ZrTi3Si4 [Pm], Na substituting for Zr, under -2.4% of biaxial strain in the (100) plane (on the ordered crystal's own axes), 1 in 4 | PBE | length of lattice vector a 5.186 angstrom | cell parameter along the b axis 3.599 angstrom | c-axis length 6.514 angstrom | avg. dopant–NN distance (7 neighbors) 2.702 angstrom | change in average atomic volume 0.345 %